Q: What does rev-vdW-DF2 give for Ta3WSTe7 (Cm)?
A: The computed band gap is 0.0 eV.

Q: What does HSE06 give for Ba3Ca3AsP5 (R3)?
A: The computed band gap is 0.9 eV.

Task: estimate the HSE03 result for the (11-20) surface of rhombohedral TiTaNb2C3 (R3m) (7.8 Å film).
Answer: computed band gap 0.0 eV

Task: estimate the TPSS result for orthorhombic BeHgZnTe3 (Imm2).
Answer: computed band gap 1.0 eV

Task: estimate the HISS result for monoclinic NpSeO5 (P21/m).
Answer: computed band gap 4.3 eV

Q: What does optB86b-vdW give for a nanosheet of monoclinic V2O5 (C2/m) (2 layers)?
A: The computed band gap is 2.0 eV.
In the lab, V2O5 (phase not stated) shows an optical gap of 2.2 eV (undoped).

Q: What does DD-RSH-CAM give for orthorhombic CdV2O6 (Amm2)?
A: The computed band gap is 5.4 eV.

Task: estimate the r2SCAN+D3(BJ) result for the (001) surface of tetragonal Au8Cu (I4/mmm) (5.9 Å film).
Answer: computed band gap 0.0 eV